Simulation summary

We ran DD-PBE0 on HSE06 geometries on a defect pair of Cd at the Ga position and Mg at the Ga position in wurtzite GaN (charge -1, spin 1/2, about Cs symmetry, nucleus: Mg with 4 N at 2.02 to 2.05 Å, part of the defect, 2.05 Å from the atom with the most spin) and found that its e²qQ/h for ²⁵Mg is 7.08 MHz and its atomic spin population (Voronoi partitioning) is 0.003 electrons.

When a defect pair of Mg at the Si position and the O interstitial in 4H-SiC (space group P63mc, #186) (4H polytype, charge -1, spin 1/2, on the quasi-cubic site of Si, about Cs symmetry, nucleus: Mg with 1 O at 1.94 Å and 4 C at 2.05 to 2.34 Å, part of the defect, 2.34 Å from the atom with the most spin) is calculated with DD-PBE0 on HSE06 geometries, the e²qQ/h for ²⁵Mg is 18.7 MHz and the atomic spin population (Voronoi partitioning) is 0.020 electrons.

When a defect pair of B at the Mg position and an O vacancy in cubic MgO (space group Fm-3m, #225) (charge 0, spin 1/2, about Cs symmetry, nucleus: Mg with 5 O at 2.05 to 2.13 Å and 1 B at 2.48 Å, 2.48 Å from the atom with the most spin, mean of 2 alike) is calculated with PBEsol on HSE06 geometries, the e²qQ/h for ²⁵Mg is -0.82 MHz and the atomic spin population (Voronoi partitioning) is 0.047 electrons.

We ran PBEsol on HSE06 geometries on a defect pair of Mg at the Ga position and Zn at the Ga position in β-Ga2O3 (charge -1, spin 1/2, on the Ga site with 4 O at a mean 1.84 Å and the Ga site with 6 O at a mean 2.00 Å, about C1 symmetry, nucleus: Mg with 6 O at 2.01 to 2.14 Å, part of the defect, 2.07 Å from the atom with the most spin) and found that its e²qQ/h for ²⁵Mg is -2.94 MHz and its atomic spin population (Voronoi partitioning) is -0.003 electrons.

When Mg on Hf's site next to Y on Hf's site in HfZrO4 (space group Pc) (polar orthorhombic phase, Hf and Zr in alternate (001) planes, charge 0, spin 1/2, about C1 symmetry, nucleus: Mg with 6 O at 1.98 to 2.32 Å, part of the defect, 3.04 Å from the atom with the most spin) is calculated with HSE06 (remark: a lower, rearranged state exists), the e²qQ/h for ²⁵Mg is 9.49 MHz, the quadrupolar asymmetry parameter ηQ is 0.43 and the atomic spin population (Voronoi partitioning) is 0.001 electrons.

We ran PBEsol on HSE06 geometries on Mg at the Ge position in alpha-quartz GeO2 (space group P3121, #152) (charge +1, spin 3/2, about C2 symmetry, nucleus: Mg with 4 O at 1.90 to 1.97 Å, part of the defect, 1.97 Å from the atom with the most spin) (remark: a lower, rearranged state exists; the ground state is unsure) and found that its e²qQ/h for ²⁵Mg is 6.24 MHz and its atomic spin population (Voronoi partitioning) is -0.009 electrons.

We ran PBEsol on HSE06 geometries on a defect pair of Mg at the Ga position and O at the P position in 3C-GaP (charge -1, spin 1/2, about Cs symmetry, nucleus: Mg with 1 O at 2.00 Å and 3 P at 2.53 to 2.54 Å, part of the defect, 3.41 Å from the atom with the most spin) and found that its e²qQ/h for ²⁵Mg is -9.11 MHz and its atomic spin population (Voronoi partitioning) is 0.040 electrons.

We ran r2SCAN on HSE06 geometries on a defect pair of Mg at the Hf position and Ta at the Hf position in monoclinic HfO2 (space group P21/c, #14) (charge -2, spin 1/2, about C1 symmetry, nucleus: Mg with 6 O at 2.04 to 2.26 Å, part of the defect, 3.15 Å from the atom with the most spin) and found that its e²qQ/h for ²⁵Mg is 3.28 MHz and its atomic spin population (Voronoi partitioning) is 0.001 electrons.

We ran DD-PBE0 on HSE06 geometries on a defect pair of Mg at the Al position and the Cu interstitial in α-Al2O3 (charge +1, spin 1/2, about C1 symmetry, nucleus: Mg with 6 O at 1.91 to 2.08 Å and 1 Cu at 2.20 Å, part of the defect, 2.2 Å from the atom with the most spin) and found that its e²qQ/h for ²⁵Mg is 0.13 MHz and its atomic spin population (Voronoi partitioning) is -0.004 electrons.